DFT results

At the rev-vdW-DF2 level, the band of the Mo-Cl stretch of Cl bonded to Mo (one mode per cell) at the reacting site after the step O-MoCl4* + AlMe3 → O-MoMeCl3* + AlMe2Cl (earlier: MoCl5 binds at O-H and loses Cl as HCl) on α-cristobalite SiO2(101) slab bearing 4.9 single silanols (≡Si-OH) per square nanometer of surface (lateral cell size 1.6 nm²) (remark: not checked against measurements; the product may have lower forms; less sure, as it couples to atoms that were held) shows an infrared intensity per cell for polarization perpendicular to the surface of 12 km/mol.

At the r2SCAN with a full core hole level, an O atom (of a hydroxyl; neighbours In at 2.13 Å (which has 5 O), In at 2.14 Å (6 O); H at 0.977 Å; 0.98 Å from the defect) at interstitial H (charge +1; as a hydroxyl; nearest metals In at 2.6 Å, In at 2.8 Å, In at 2.8 Å, Ga at 3.3 Å and In at 3.6 Å) in amorphous indium-gallium oxide (2:1 In:Ga) (1 eV broadening, energies calibrated against the measured ZnO peak) (remark: such values missed their lab check; a learned potential made the glass) shows an oxygen K-edge absorption peak energy (5th of 5 peaks) of 547.2 eV.